Calculated properties

* Ti2VGe2Si4 (C222): PBEsol electronic DOS in a window of about ±0.2 eV centered on the Fermi energy 0.351 states/eV per atom, arithmetic mean of the Voigt and Reuss shear moduli 128.9 GPa, polycrystalline Young's modulus (Hill) 302.5 GPa, Hill-averaged Poisson ratio 0.173, speed of sound (longitudinal, polycrystalline) 7.794 km/s, transverse sound velocity v_t of the polycrystalline aggregate 4.900 km/s
* PtH2Br2 (Cmmm, No. 65): r²SCAN+D3(BJ) electronic DOS in a window of about ±0.2 eV centered on the Fermi energy 0.136 states/eV per atom, arithmetic mean of the Voigt and Reuss shear moduli 11.13 GPa, polycrystalline Young's modulus (Hill) 28.89 GPa, Hill-averaged Poisson ratio 0.297